Simulation summary

With r2SCAN+rVV10, we obtain for the etch step F2(g) → F (near the surface, with no covalent bond to it) + F (on 1 B) (F2 breaking its F-F bond) on monolayer h-BN (simulation box with 1.35 nm² in-plane area) (remark: charges from the smooth valence density) a Bader charge of the reacting B atom at the transition state of 2.30 e and a Bader charge of the reacting N atom at the transition state of -1.91 e.
Calculations on the reaction O-H* + O-BCl2* → (O)2BCl* + HCl (later ligand exchange; following O-H* + BCl3 → O-BCl2* + HCl; the grafted B is bonded to one O of the surface) on hydroxylated α-cristobalite SiO<sub>2</sub>(101) with 4.9 single silanols per nm² (slab model with a 1.63 nm² lateral cell) with r2SCAN+rVV10 yield a Bader charge of the reacting B atom at the transition state of 2.28 e and a Bader charge of the reacting Cl atom at the transition state of -0.68 e.
With r2SCAN+rVV10, we obtain for the reaction O-H* + HBpin → O-B(pin)* + H2 (HBpin = pinacolborane) on a-Al<sub>2</sub>O<sub>3</sub> slab with 7.2 surface OH per nm² (1.11 nm² of surface per supercell) (remark: one patch of a glass that a learned potential made; other bonds change too; the slab has a lower form) a Bader charge of the reacting B atom at the transition state of 2.33 e.